Computed values

With r2SCAN+D4, we obtain for KCl2 (space group I4/mmm) an ε(0) of 8.7.

Calculations on NiAl (space group Imma) with GAM (remark: doubtful: it relaxed to a cell whose proportions differ from the given one's by over 8%) yield a D(E) averaged from about 0.2 eV below to about 0.2 eV above EF of 0.252 states/eV per atom and an average Fermi velocity of 6.502 10⁵ m/s.